First-principles data

tetragonal GaAgGeSiP4 (I-4) by r2SCAN+rVV10 -> magnetic moment per atom 0.00 μB per atom
tetragonal PdFe3 (P4/mmm) by r2SCAN -> magnetic moment per atom 2.28 μB per atom